First-principles data

| formula | theory | remark | result |
|---|---|---|---|
| rhombohedral HgIn(11-20) contact on cubic BP(110), fit 2 | r2SCAN+rVV10 with HSE06 band edges | this method failed a lab check: a barrier's change between two metals on one substrate | n-type SBH 1.41 eV; p-type SBH 0.537 eV |
| Pm-3m ScAl3(111) on Fm-3m NaBr(100), fit 2 | r2SCAN+rVV10 with HSE06 band edges | this method failed a lab check: a barrier's change between two metals on one substrate | n-type SBH 1.96 eV; p-type SBH 3.38 eV |
| Fm-3m VH2(111) on P63mc AlN(10-10) | r2SCAN+rVV10 with HSE06 band edges | this method failed a lab check: a barrier's change between two metals on one substrate | n-type SBH 2.77 eV; p-type SBH 2.88 eV |
| Al3Sc(111) in contact with Al-terminated γ-LiAlO2-structured LiAlO2(101) | r2SCAN+rVV10 with HSE06 band edges | - | n-type SBH 2.46 eV |
| Zr5Si3 deposited on InAs(100) | r2SCAN with HSE06 band edges | this method failed a lab check: a barrier's change between two contacts on one III–V crystal; this method failed a lab check: a barrier's change between two nitrides or other such compounds on Si or Ge | n-type SBH -0.244 eV; p-type SBH 0.493 eV |
| cubic TiIr3(110) contact on cubic GaP(110) | r2SCAN+rVV10 with HSE06 band edges | this method failed a lab check: a barrier's change between two metals on one substrate | n-type SBH 1.24 eV; p-type SBH 0.975 eV |
| Ce(001) in contact with scheelite-structured LiYF4(101) | r2SCAN+rVV10 with HSE06 band edges | - | n-type SBH 2.62 eV |
| tetragonal TaP(101) contact on cubic MgO(100), fit 2 | r2SCAN+rVV10 with HSE06 band edges | this method failed a lab check: a barrier's change between two metals on one substrate | n-type SBH 3.58 eV; p-type SBH 3.12 eV |
| monolayer ZrSe2 on IrO2(110) | r2SCAN+rVV10 with HSE06 band edges | this method failed a lab check: a barrier's change between two contacts, against spectra | n-type SBH 0.674 eV; p-type SBH 0.368 eV |
| Pm-3n Nb3Sn(111) on P42/nmc ZrO2(101) | r2SCAN+rVV10 with HSE06 band edges | this method failed a lab check: a barrier's change between two metals on one substrate | n-type SBH 1.57 eV; p-type SBH 4.12 eV |
| hexagonal Ti3Al(0001) contact on tetragonal NdOCl(001) | r2SCAN+rVV10 with HSE06 band edges | this method failed a lab check: a barrier's change between two metals on one substrate; 4f levels left out | n-type SBH 1.63 eV; p-type SBH 4.31 eV |
| ML InSe supported on Cu(100) | r2SCAN+rVV10 with HSE06 band edges | this method failed a lab check: a barrier's change between two contacts, against spectra | n-type SBH 0.249 eV; p-type SBH 2.16 eV |
| hexagonal Ti2AlN(0001) contact on cubic ZnS(111)B, fit 3 | r2SCAN+rVV10 with HSE06 band edges | this method failed a lab check: a barrier's change between two metals on one substrate | n-type SBH 1.27 eV; p-type SBH 2.14 eV |
| tetragonal Ta4N5(001) contact on hexagonal AlN(10-10) | r2SCAN+rVV10 with HSE06 band edges | this method failed a lab check: a barrier's change between two metals on one substrate | n-type SBH 2.18 eV; p-type SBH 3.46 eV |
| P213 RhSi(100) on Ia-3 In2O3(100) | r2SCAN+rVV10 with HSE06 band edges | this method failed a lab check: a barrier's change between two metals on one substrate | n-type SBH -0.266 eV; p-type SBH 2.87 eV |
| tetragonal MoSi2(110) contact on orthorhombic Ag3PSe4(010) | r2SCAN+rVV10 with HSE06 band edges | this method failed a lab check: a barrier's change between two metals on one substrate | n-type SBH 0.490 eV; p-type SBH 0.838 eV |
| Im-3m W(110) on Ima2 Ca2Al2O5(010) | r2SCAN+rVV10 with HSE06 band edges | this method failed a lab check: a barrier's change between two metals on one substrate | n-type SBH 1.53 eV; p-type SBH 3.76 eV |
| trigonal HfTe2(0001) contact on rhombohedral Al2O3(0001) | r2SCAN+rVV10 with HSE06 band edges | this method failed a lab check: a barrier's change between two metals on one substrate | n-type SBH 6.13 eV; p-type SBH 2.06 eV |
| NiAl(110) in contact with ZrO2(001) (tetragonal zirconia type) | r2SCAN+rVV10 with HSE06 band edges | - | n-type SBH 1.03 eV |
| tetragonal Nb3Si2(100) contact on hexagonal AlN(10-10) | r2SCAN+rVV10 with HSE06 band edges | this method failed a lab check: a barrier's change between two metals on one substrate | n-type SBH 2.44 eV; p-type SBH 3.20 eV |
| Ti2AlN deposited on InP(100) | r2SCAN with HSE06 band edges | this method failed a lab check: a barrier's change between two contacts on one III–V crystal; this method failed a lab check: a barrier's change between two nitrides or other such compounds on Si or Ge | n-type SBH 0.342 eV; p-type SBH 0.994 eV |
| Rh(111) in contact with wolframite-structured ZnWO4(010) | r2SCAN+rVV10 with HSE06 band edges | - | n-type SBH 0.829 eV |
| Pm-3m TbHg(110) on F-43m GaP(110) | r2SCAN+rVV10 with HSE06 band edges | this method failed a lab check: a barrier's change between two metals on one substrate; 4f levels left out | n-type SBH 1.01 eV; p-type SBH 1.21 eV |
| Re deposited on InGaP2(110) | r2SCAN with HSE06 band edges | this method failed a lab check: a barrier's change between two contacts on one III–V crystal; this method failed a lab check: a barrier's change between two nitrides or other such compounds on Si or Ge | n-type SBH 0.400 eV; p-type SBH 1.33 eV |